Simulation summary

amorphous InGaZnO4 cooled from the melt at 270 K/ps, O atom (bonded to 3 In and 1 Ga; to 2 In and 1 Ga without the defect; 2.85 Å from the defect) at an O vacancy holding two H (charge 0; as two H on metals; the missing O was bonded to 1 In, 1 Ga and 2 Zn; nearest metals Ga at 1.9 Å, Zn at 2.1 Å, Zn at 3.1 Å, In at 3.3 Å and In at 3.4 Å) / r2SCAN (remark: such values missed their lab check; a learned potential made the glass; includes a lasting rearrangement of the glass; the sign means little, as η is near 1) / ¹⁷O QCC (C_Q) -3.29 MHz / EFG tensor asymmetry 0.99
pristine TiN (100) facet, Si atom (in C4H12NSi; bonded to N and 2 C, and to Ti of the surface) of the adsorbed product of the step SiMe2(NMe2)2 → SiMe2(NMe2)* + NMe2*, at a coverage of 0.86/nm² / r2SCAN ΔSCF on r2SCAN+rVV10 geometries (remark: not checked against measurements; the product may have lower forms) / initial-state part of the Si 2p3/2 shift (relative to Si bonded to 2 N and 2 C in gaseous SiMe2(NMe2)2, after adding the adsorbate-free surface's work function) -0.74 eV
amorphous Ga-Zn-O with Ga:Zn = 1:2, O atom (bonded to 4 Zn; 3.35 Å from the defect) at an O vacancy holding one H (charge +1; as H on metal; the missing O was bonded to 1 Ga and 3 Zn; nearest metals Ga at 1.8 Å, Zn at 1.9 Å, Zn at 2.4 Å, Zn at 3.0 Å and Zn at 3.2 Å) / HSE06 on r2SCAN geometries (remark: such values missed their lab check; a learned potential made the glass) / ¹⁷O QCC (C_Q) 3.58 MHz
Pt8In2As (P4/mmm, No. 123), r²SCAN geometry / HSE06 + Boltzmann transport with a constant mean free path (remark: the same calculation in r2SCAN missed its lab check) / apparent carrier conc. n_Hall at 295 K (from magnitude of avg. RH) 0.812 ×10²² cm⁻³ / Hall mobility per nm of mean free path at 295 K 3.42 cm²/(V s)
zinc-blende InP (F-43m), vacancy of In next to interstitial H, in its lowest form at each charge / DD-r2SCAN / (1-/2-) double acceptor level above the valence band 0.69 eV / ∂(ε(-1/-2) − E_VBM)/∂P -29 meV/GPa / pressure coefficient of the depth of the (-1/-2) charge transition level below the conduction band edge 117 meV/GPa
polar o-phase (Pca21) HfO2 (111) film with 5 layers of metal ions and vacuum on both sides, c-axis polarization, 1×2 surface periodicity, positive face gaining and negative face losing 1 O²⁻ per 90 Å² / PBEsol on r2SCAN+rVV10 geometries (remark: not checked against measurements) / E_surf (mean of both faces) 1.4 J/m^2 / energy with respect to the bulk monoclinic (P21/c) phase 439.1 meV per cation / total energy of the corresponding bulk phase relative to the bulk m-phase (P21/c) 60.0 meV per cation / reaction energy per pair of charges placed on the surfaces, relative to the clean slab (negative if favourable) -0.782 eV / E_vac(P+ face) − E_vac(P− face) 0.22 eV
amorphous SiO2 with 4.1 OH groups/nm², C atom (in a molecule with no bond to the surface; bonded to 2 H, C and Ru) of intact adsorbed RuCpEt(CO)2, at a coverage of 0.69/nm² / HSE06 ΔSCF on r2SCAN+rVV10 geometries (remark: not checked against measurements; one small patch, and a learned potential made the glass; the surface is metastable, as it has a lower form) / core-level C 1s binding-energy shift (relative to C bonded to 2 H, C and Ru in gaseous RuCpEt(CO)2) -0.60 eV
amorphous Al2O3 with 7.2 OH/nm², reaction O-H* + SiHCl3 → O-SiHCl2* + HCl, 10 Pa gas pressure, 1.11 nm² cell / transition-state theory on rev-vdW-DF2//r2SCAN+rVV10 (remark: this method missed its lab check on sticking probabilities; includes a surface proton's move; one patch of a glass that a learned potential made; other bonds change too; the slab has a lower form) / log10 of the site-normalized net reaction rate in s⁻¹ at 150 °C, with competing channels neglected 4.3 / log10 of the site-normalized net reaction rate in s⁻¹ at 250 °C, with competing channels neglected 4.2 / log10 of the site-normalized net reaction rate in s⁻¹ at 350 °C, with competing channels neglected 3.9 / log10 of the site-normalized net reaction rate in s⁻¹ at 450 °C, with competing channels neglected 3.4
gaseous WOF4(NHMe2) / PBE0-D3(BJ) / permanent dipole moment 5.03 D / HOMO energy level -8.85 eV / calculated H-L gap 5.80 eV / E_ZPE 286.7 kJ/mol / S°(298 K) 445 J/(mol K) / harmonic frequency of the strongest IR band 664 cm⁻¹
reaction dmap* → CH3N(CH3)CH2C(CH3)O* + H* on Ni/Si-terminated NiSi(010) (axes b < a < c), dmap: 1-dimethylamino-2-propoxide / rev-vdW-DF2 (remark: not checked against measurements) / energy of reaction with all species adsorbed separately -0.28 eV
interstitial O in amorphous In-Ga-Zn-O with an In:Ga:Zn atomic ratio of 1:1:4 / DD-PBE0 (remark: a learned potential made the glass; not checked against measurements, and a related check on crystals missed) / σ[ε(0/-2)], site-to-site 0.27 eV / intersite standard deviation of the height of the (0/-2) level above the top of the valence band 0.26 eV
Si(100)-p(2×2) (clean, buckled dimers), O atom (in C5O5W; bonded to C; O-C 1.14 Å) of reacted W(CO)6 (split into C5O5W (on Si) and CO (on Si)), at a coverage of 0.85/nm² / r2SCAN ΔSCF on r2SCAN+rVV10 geometries (remark: its lab check passed, but had no case like this; other products may be lower; less sure, as electrons probably drifted into a level that the hole pulls down) / binding energy Eb of the oxygen 1s level with respect to the vacuum level of the surface without adsorbates (calibrated to one measured line) 538.61 eV